Computed values

Formula  Symmetry  Theory  Result
Co4AlGe3  R3  DFT-r2SCAN  formation energy -0.16 eV atom⁻¹
MnV2Te4  Fd-3m  r2SCAN+rVV10  size of the spin moment per manganese atom with spin-orbit interaction included 4.18 μB; size of the spin moment per vanadium atom with spin-orbit interaction included 2.33 μB; total spin magnetic moment with spin-orbit coupling 9.05 μB per formula unit